{"formula": "Mn2AuBr8", "sg": "C2/m", "xc": "r²SCAN+U+rVV10", "magnitude of ms(Mn) with SOC [μ_B]": 4.27, "total ms (with SOC) [μB per formula unit]": 9.01}
{"formula": "CrV2Te2Se4", "sg": "Pc", "xc": "r²SCAN+rVV10", "magnitude of ms(Cr) with SOC [μ_B]": 2.85, "magnitude of ms(V) with SOC [μ_B]": 0.73}
{"formula": "Tl2WBr6", "sg": "I4/m", "xc": "r²SCAN+U+rVV10", "magnitude of ms(W) with SOC [μ_B]": 1.35}
{"formula": "TaV5C6", "sg": "C2/m", "xc": "r2SCAN", "magnitude of ms(V) with SOC [μ_B]": 0.27}
{"formula": "Ac6NpO12", "sg": "R-3", "xc": "r2SCAN", "magnitude of ms(Np) with SOC [μ_B]": 0.96, "total ms (with SOC) [μB per formula unit]": 0.94}
{"formula": "LiReBr6", "sg": "C2/m", "xc": "r²SCAN+rVV10", "magnitude of ms(Re) with SOC [μ_B]": 1.35, "total ms (with SOC) [μB per formula unit]": 1.95}
{"formula": "Hf3NbFe2", "sg": "P4/mmm", "xc": "r2SCAN", "magnitude of ms(Fe) with SOC [μ_B]": 1.23}
{"formula": "GdRhI", "sg": "P-3m1", "xc": "r²SCAN+rVV10", "magnitude of ms(Gd) with SOC [μ_B]": 7.03}